First-principles data

Compound & Space group & Case & Method & Quadrupole coupling eQVzz/h of ⁹¹Zr [MHz] & Net spin on the atom (in its Voronoi cell) [electrons] \\
\hline
monoclinic zirconium(IV) oxide & P2$_1$/c & N$_\text{O}$–Sc$_\text{Zr}$ center, charge +1, spin 1/2, on the O site with 3 Zr at a mean 2.09 Å, about C1 symmetry, nucleus: Zr with 7 O at 2.08 to 2.28 Å, 3.14 Å from the atom with the most spin & DD-PBE0 on HSE06 geometries & -44.7 & 0.008 \\